At the r2SCAN level, Br(Se) (site 1 of 2) in LaIr₄Se₈ (R-3m) (1 out of 16) shows a substitution energy E_sub of -0.56 eV.
According to r²SCAN+SOC, neutral V(Yb) in YbPt₂B (P6₂22) (36-site supercell) (remark: doubtful: the average over energy may be far from the value at the Fermi level itself, and can even change the other way) has a near-Fermi-level density of states (DOS, window half-width ≈ 0.4 eV) of 2.536 states/eV per atom.